DFT results

r2SCAN predicts that phosphorus dissolved at low concentration in ordered Hf$_{0.25}$Ti$_{0.75}$N (Cmmm) has a heat of solution of P on N's site of 0.83 eV, a heat of solution of P on N's site at saturation of 2.79 eV and a change of volume by one atom of P on N's site of 11.5 Å³.